compound	symmetry	system	method	remark	surface energy [J/m2]
Ag₆HgBr₈(210) slab	Fm3̄m, cubic	-	r2SCAN	-	0.2
Ag2Se	P212121	(001) surface	r2SCAN+rVV10	-	0.7
Al4C2SeS	I-4	(112) surface	r2SCAN	-	1.4
YRhGe2	Immm	(103) surface	r2SCAN	-	1.2
FeZn	P4/mmm	(101) surface	r2SCAN	-	1.7
Hf8N5	P-4m2	(100) surface	r2SCAN	-	1.8
MoAl₄(021) slab	Cm, monoclinic	-	r2SCAN	-	1.5
NaHgF₃(011̄5) slab	R3c, rhombohedral	-	r2SCAN+rVV10	-	0.6
ordered In₀.₂₅Al₀.₇₅As(331) slab	P4̄3m, cubic	-	r2SCAN	may be polar	0.9
Ta₄Nb₄Ru(415̄3) slab	R3, rhombohedral	-	r2SCAN+rVV10	-	3.1
ScNbSi	Pnma	(102) surface	r2SCAN	-	1.9
Fe3Ni	P63/mmc	(0001) surface	r2SCAN	-	2.2
Mg3Ga3Al	Imm2	(100) surface	r2SCAN	-	0.7
Ti₃Nb₃Sn₂(101̄0) slab	R32, rhombohedral	-	r2SCAN	-	1.9
ordered Mg₀.₂Hg₀.₈S(001) slab	I4̄m2, tetragonal	-	r2SCAN	-	0.2
Hf₃ZrN(201) slab	Pm, monoclinic	-	r2SCAN	-	2.0